Computed values

compound	symmetry	system	method	local magnetic moment on S [μB]
Ni	Fm-3m	adsorbed atomic S on the (111) surface, unreconstructed, with the A step (close-packed, with a square microfacet), on the vicinal (557) surface with terraces 12.0 Å wide, one S per 7.3 Å of step, with S at the step, bonded to 2 Ni of the step's foot, 2 Ni of the step's edge and 1 Ni of the terrace	RPBE on rescaled PBEsol geometries	0.1